First-principles data

| compound | space group | case | theory | net moment [μB per atom] |
|---|---|---|---|---|
| CoNi4Al5 | P3m1 | under an applied pressure of 2 GPa | HSE06 | 0.3 |